Calculated properties

rev-vdW-DF2 gives loss of one O atom from adsorbed MoOI to the surface, forming MoI* and O*, on Si-terminated Mo5Si3(110) (remark: this method puts whole depositions too far uphill) a reaction energy relative to isolated adsorbed species, without coadsorbate interactions of -0.08 eV.
r2SCAN meta-GGA predicts that Li at an interstitial site adjacent to a Ti atom occupying a Hf lattice site in m-HfO2 (total magnetic moment 1 μB for q = 0 and 2 μB for q = -1) (remark: from an extrapolated curve; such barriers missed their lab check, and real ones can be far lower) has a classical electron trapping barrier from configuration-coordinate potential energy curves, defect charge 0 before capture of 0.01 eV and a Marcus barrier for electron capture in charge state 0 of 0.01 eV.
LAK on r2SCAN geometries gives an O atom (bonded to 3 Ga; 3.18 Å from the defect) at interstitial H (charge -1; as a hydroxyl; nearest metals Ga at 2.4 Å, Ga at 2.5 Å, Ga at 2.9 Å, Ga at 3.0 Å and Ga at 3.2 Å) in a-GaZnO (Ga:Zn = 5:1) (remark: such values missed their lab check; a learned potential made the glass; metals trap two of the electrons; includes a lasting rearrangement of the glass) a ¹⁷O quadrupolar coupling constant C_Q of 4.95 MHz.
r2SCAN+rVV10 predicts that the band of the antisymmetric C-H stretch of CH3 bonded to N (the 2nd highest in wavenumber of 3 such; one mode per cell) at the reacting site after the step O-H* + Hf(NEtMe)4 → O-Hf(NEtMe)3* + HNEtMe on Ge(100)-(2×1), with one OH and one H on each dimer, and every OH on the same side of the row (1.3 nm² cell) (remark: not checked against measurements; the product may have lower forms) has an out-of-plane IR intensity per cell of 0.1 km/mol.
rev-vdW-DF2 gives SiH3SiHSiH3 adsorbed on Si/Ti-terminated Ti5Si3(0001) (remark: this method missed its lab check; the program warned about an electronic state) a formation energy relative to SiH4(g) and H2(g) of -2.82 eV.
HSE06 hybrid DFT predicts that Os on Ga's site in β-Ga2O3 (space group C2/m) (on the Ga site with 6 O neighbours at a mean 2.00 Å, net spin 3 μB at charge +2 and 2 μB at charge +1) (remark: the host also self-traps holes; such barriers missed their lab check, and real ones can be far lower) has a hole capture barrier Eb (classical, CCD, initial charge state q = +1) of 0.32 eV and a non-radiative hole-capture barrier by Marcus theory, starting from charge state +1 of 0.29 eV.
PBEsol on r2SCAN+rVV10 geometries predicts that the short-circuited TiN(111)/wz-Al0.67Sc0.33N(0001)/TiN(111) heterostructure with each electrode terminated by its Ti plane (8 cation planes thick, ordered alloy with zigzag chains of the rarer cation, rock-salt TiN strained to fit the film, abrupt single-domain model, with 1 N removed and 1 O added for each outermost cation at its top interface, polarized toward the top interface) (remark: not checked against measurements; the electrode is strained by up to 5.6%; a band edge is near the Fermi level in r2SCAN+rVV10, so carriers may spill into the film) has a change in the top electron barrier on going from the stoichiometric to the off-stoichiometric interface of -1.57 eV.
GGA-PBEsol gives CoSi (space group P2_13, No. 198) (B20 structure, (001)[100] shear, other stresses relaxed) a Cauchy shear stress at 18.5% shear strain of 18.0 GPa, a Cauchy shear stress at 19.2% shear strain of 17.9 GPa, a Cauchy shear stress at 20.1% shear strain of 17.3 GPa and a Cauchy shear stress at 21% shear strain of 16.2 GPa.
binary-encounter-Bethe (BEB) theory on G0W0 levels//ωB97X-D3(BJ) predicts that gaseous Zr(NMe2)3(O2CH) (name: tris(dimethylamido)(formato)zirconium) (remark: not checked against measurements) has a total electron ionization cross section at 70 eV of 36.4 Å², a total electron ionization cross section at 100 eV of 35.7 Å², a total electron ionization cross section at 200 eV of 28.6 Å², a total electron ionization cross section at 500 eV of 16.9 Å² and a total electron ionization cross section at 1000 eV of 10.3 Å².
ωB97M-V//r2SCAN+rVV10 gives the reaction AsH3(g) → AsH2* + H* (dissociative adsorption; AsH2 goes to the Ga atom and H to the N atom) at two bonded surface atoms (bare Ga and bare N) on clean GaAs(110) surface (surface supercell of 1.35 nm²) (remark: not checked against measurements) an E_ads before reaction (negative = bound) of -0.68 eV and a ΔE_rxn from the separated reactants to the product of -1.87 eV.
transition-state theory on r2SCAN+rVV10 predicts that the reaction Ge-Se + NH3 → Ge-NH2 + H-Se of one molecule with one Ge-Se bond in GeSe2 (amorphous) (single typical site: bond length 2.35 Å, Ge under attack with 4 Se neighbors, departing Se with 2 Ge neighbors and a bond angle of 107°) (remark: not checked against measurements; a learned potential made the glass; the highest of 2 saddles; no tunnelling or back reaction) has a log10 of the attempt frequency in s⁻¹ at 900 °C, including the zero-point energy factor of 12.9.
HSE06 on r2SCAN geometries gives an O atom (bonded to 1 In and 2 Ga; 2.87 Å from the defect) at an O vacancy (charge +2; the missing O was bonded to 3 Ga; nearest metals Ga at 2.4 Å, Ga at 2.8 Å, Ga at 2.9 Å, Ga at 3.2 Å and Ga at 3.3 Å) in amorphous In-Ga-Zn oxide (In:Ga:Zn = 1:4:1) (remark: such values missed their lab check; a learned potential made the glass; includes a lasting rearrangement of the glass) a ¹⁷O quadrupolar coupling constant C_Q of 5.32 MHz.